| Crystal | Space group | Functional | Remark | Alloy formation enthalpy from the R3̄m parent compounds CuGaO₂ and InGaO₂ [meV per atom] |
|---|---|---|---|---|
| InCu2Ga3O6 | C2/m | N12 | doubtful: the cell and its end members may not have kept one structure | 85.50 |